DFT results

tetragonal germanium dioxide, aluminum at an interstitial site, charge state +3 by PBEsol (partly with r2SCAN force constants) + T-matrix (remark: not checked against measurements; the defect's scattering is probably a little low; a charged defect's resonance can depend on the cell's size) => lowest resonance frequency in phonon scattering from the phase shifts, including broad resonances 3.7 THz
4H-silicon carbide, iron at an interstitial site, polytype 4H, total charge Q = +2 by r2SCAN + T-matrix (remark: not checked against measurements; the defect's scattering is probably a little low; a charged defect's resonance can depend on the cell's size) => lowest resonance frequency in phonon scattering from the phase shifts, including broad resonances 9.3 THz
wurtzite InN in P63mc, Al on In's site, neutral by PBEsol (partly with r2SCAN force constants) + T-matrix (remark: not checked against measurements; the host's gap nearly or wholly closes in this functional) => lowest resonance frequency in phonon scattering from the phase shifts, including broad resonances 4.8 THz
diamond cubic Si in Fd-3m, interstitial Au, charge +1 by r2SCAN + T-matrix (remark: not checked against measurements; rough, as an atom is too loosely held to be harmonic) => lowest resonance frequency in phonon scattering from the phase shifts, including broad resonances 0.87 THz
ZB indium arsenide, beryllium replacing indium, charge state -1 by r2SCAN + T-matrix (remark: not checked against measurements; the defect's scattering is probably a little low; a charged defect's resonance can depend on the cell's size; the host's gap nearly or wholly closes in this functional) => lowest resonance frequency in phonon scattering from the phase shifts, including broad resonances 2.6 THz
cubic boron arsenide in F-43m, phosphorus replacing boron, q = +1, 1 unpaired spin by PBEsol (partly with r2SCAN force constants) + T-matrix (remark: not checked against measurements; leaves out scattering by the defect's spin or reorientation; rough, as its electronic state depends on the k-points) => lowest resonance frequency in phonon scattering from the phase shifts, including broad resonances 2.9 THz
monoclinic hafnium oxide in P2_1/c, silicon replacing hafnium, neutral, Si relaxed off-center by r2SCAN + T-matrix (remark: not checked against measurements; the host's anharmonic force constants fit less well than usual) => lowest resonance frequency in phonon scattering from the phase shifts, including broad resonances 4.4 THz
zinc-blende gallium arsenide in F-43m, chromium at an interstitial site, defect charge +1, spin magnetic moment 5 μ_B by PBEsol (partly with r2SCAN force constants) + T-matrix (remark: not checked against measurements; the defect's scattering is probably a little low; a charged defect's resonance can depend on the cell's size; leaves out scattering by the defect's spin or reorientation) => lowest resonance frequency in phonon scattering from the phase shifts, including broad resonances 3.2 THz
zinc-blende gallium phosphide, arsenic at an interstitial site, charge state -1 by r2SCAN + T-matrix (remark: not checked against measurements; the defect's scattering is probably a little low; a charged defect's resonance can depend on the cell's size) => lowest resonance frequency in phonon scattering from the phase shifts, including broad resonances 1.7 THz
β-silicon nitride in P6_3/m, aluminum replacing silicon, neutral charge state with 1 unpaired electron by HSE06 (partly with r2SCAN force constants) + T-matrix (remark: not checked against measurements; leaves out scattering by the defect's spin or reorientation; this method makes the pure crystal's conductivity far too high) => lowest resonance frequency in phonon scattering from the phase shifts, including broad resonances 7.1 THz
wurtzite aluminum nitride, gold at an interstitial site, charge state +1 by PBEsol (partly with r2SCAN force constants) + T-matrix (remark: not checked against measurements; the defect's scattering is probably a little low; a charged defect's resonance can depend on the cell's size; rough, as an atom is too loosely held to be harmonic) => lowest resonance frequency in phonon scattering from the phase shifts, including broad resonances 0.85 THz
C (carbon) in Fd-3m, palladium substitutional, charge state +2 by HSE06 (partly with r2SCAN force constants) + T-matrix (remark: not checked against measurements; from a small supercell, whose images affect the defect strongly) => lowest resonance frequency in phonon scattering from the phase shifts, including broad resonances 5.6 THz